Calculated properties

Task: estimate the HSE06 hybrid DFT result for the Sb_Ga defect in beta-gallium(III) oxide (most favourable atomic arrangement for each defect charge) (remark: not checked against measurements).
Answer: (2+/0) thermodynamic transition level above the valence band edge 3.53 eV, dε(+2/0)/dP, referenced to the VBM 30 meV/GPa and pressure coefficient of EC − ε(+2/0) 16 meV/GPa

Task: estimate the DFT (PBEsol) result for wurtzite GaN with La on 8.33% of the cation sites ((0001) film at +1% biaxial strain, one quasi-random Ga44La4N48 cell, single domain) (remark: not checked against measurements).
Answer: piezoelectric stress coefficient e33 1.05 C/m2, piezoelectric stress coefficient e31 -0.39 C/m2, piezoelectric stress coefficient e15 -0.30 C/m2 and e31,f piezoelectric coefficient of a substrate-clamped film -0.72 C/m2

Task: estimate the harmonic transition-state theory on r2SCAN+rVV10//rev-vdW-DF2 result for the reaction WF2* → WF* + F* on W(110) (remark: the same calculation in rev-vdW-DF2 missed its lab check on barriers).
Answer: log10(kf/s⁻¹) at 200 °C 5.0, log10(kf/s⁻¹) at 300 °C 6.5, log10(kf/s⁻¹) at 400 °C 7.5 and log₁₀(k_−1/s⁻¹), reverse step, per site with θ = 1 for each reacting adsorbate, T = 300 °C 7.6

Task: estimate the ωB97M-V//r2SCAN+rVV10 result for the reaction O-Mo(NMe2)3* + H2O → O-Mo(NMe2)2(OH)* + HNMe2 (co-reactant's ligand exchange; following O-H* + Mo(NMe2)4 → O-Mo(NMe2)3* + HNMe2; the grafted Mo is bonded to one O of the surface) on hydroxylated α-cristobalite SiO₂(101) with 4.9 single silanols per nm² (surface cell area 1.63 nm²) (remark: not checked against measurements).
Answer: pre-reaction adsorption energy, negative when bound -0.58 eV and reaction energy from separated reactants to separated products 0.16 eV

Task: estimate the HISS result for Cl on O's site in amorphous InGaZnO4 (cooled at 3 K/ps) (mean over sites, Fermi level at the conduction band minimum, against ½Cl2 and ½O2) (remark: a learned potential made the glass; not checked against measurements; some of its traps are shallow in r2SCAN, and may ionise in a larger cell).
Answer: energy of formation for charge state -1 3.32 eV

Q: What does RPBE//r2SCAN+rVV10 give for the removal of one surface atom as Ti(g) on rearranged form of bare C54-TiSi2(001), after adsorbing 0.6 Cl per nm² (surface unit cell of 1.57 nm²) (remark: not checked against measurements; a rebuilt layer, which a real surface needn't reach; an upper bound)?
A: The E_removal (easiest site found, any ligands from the surface) is 6.46 eV.

Task: estimate the RPBE//rev-vdW-DF2 result for CH3C(C)CHCCH2 adsorbed on Ru(0001) (remark: the same calculation in rev-vdW-DF2 missed its lab check).
Answer: ΔE_form (ref. CH₄(g) and H₂(g)) 6.57 eV

Task: estimate the binary-encounter-Bethe (BEB) theory on Hartree-Fock orbitals with an ωB97M-V threshold result for gaseous MoO2Cl(NEt2) (name: chloro(diethylamido)dioxomolybdenum) (remark: not checked against measurements; Hartree-Fock's electronic state may differ from DFT's).
Answer: total ionization cross section at an incident electron energy of 70 eV 20.4 Å², total ionization cross section at an incident electron energy of 100 eV 20.5 Å², total ionization cross section at an incident electron energy of 200 eV 16.9 Å², total ionization cross section at an incident electron energy of 500 eV 10.2 Å² and total ionization cross section at an incident electron energy of 1000 eV 6.25 Å²